Formula; Symmetry; System; Method; Remark; Result
LaIr2GeSi; I4mm; -; PET-OMAD-S (machine-learned potential); -; incompressibility 148 GPa
Ca2HfThBr12; Pmm2; -; rVV10; -; "cell length a 4.007 Å; cell length b 9.101 Å; unit-cell parameter c 12.60 Å"
Ti4Ag7Au; I4mm; -; r²SCAN; -; electronic DOS in a window of about ±0.4 eV centered on the Fermi energy 0.473 states/eV per atom
NiBi3; Pnma; -; r²SCAN; -; V/N 27.5 Å³/atom
CaCu2Ge; P6_3/mmc; neutral Cu interstitial (Cu_i), 32 atoms/cell; HSE; -; electronic DOS in a window of about ±0.4 eV centered on the Fermi energy 0.226 states/eV per atom
CuZn8; I4/mmm; (100) surface, 8.0 Å film; r²SCAN; -; "mean distance to the closest neighbouring atom 2.617 Å; film thickness t from the outermost nuclear positions 6.786 Å; shortest interatomic contact 2.572 Å"
ordered Mg0.2Cd0.8Se; I-4; (100) slab, d_slab = 9.6 Å; r2SCAN+D3(BJ); -; EA 4.58 eV
Ni8Au; I4/mmm; Ni-site Pd (Pd_Ni) (next to 2 Au and 10 Ni), x_Pd = 4.17%; r²SCAN; -; "electronic DOS in a window of about ±0.4 eV centered on the Fermi energy 1.163 states/eV per atom; degree of spin polarisation around EF -75.30 %; net μ_spin per cell 17.82 μ_B; largest atomic spin magnetic moment 0.838 μ_B"
Hf8CN5; P1; N-site P (P_N) (site 4 of 5), substituted fraction x = 1/10; DFT-LDA; -; electronic DOS in a window of about ±0.4 eV centered on the Fermi energy 0.475 states/eV per atom
CrPd5Te; P4/mmm; Te-site S (S_Te), substituted fraction x = 1/4; r²SCAN; not the ground state; substitution energy 0.53 eV
Y6Bi3TeSe2; C2/m; (010) slab, d_slab = 19.2 Å; GGA-PBEsol; -; vacuum work function 3.32 eV
CdHgZnTe3; P3m1; -; GGA-PBEsol; -; formation enthalpy -0.29 eV atom⁻¹